{"compound": "Sn_Ga + H near the interface of amorphous HfO₂ on amorphous InGaZnO₄", "system": "depth in a-InGaZnO₄ = 1.2 Å, relative to interface 1", "method": "r2SCAN meta-GGA", "remark": "one site in one model; includes a wider rearrangement of the stack; an unsure charge correction; not checked against measurements", "H binding energy relative to interstitial H 5.8 Å into a-InGaZnO₄, positive if bound, E_F at the VBM of a-InGaZnO₄ [eV]": -0.23, "E_B, positive when bound, relative to interstitial H 5.8 Å deep in amorphous InGaZnO₄, E_F at the centre of the amorphous InGaZnO₄ gap [eV]": -0.23, "H binding energy relative to interstitial H 5.8 Å into a-InGaZnO₄, positive if bound, E_F at the CBM of a-InGaZnO₄ [eV]": -0.23}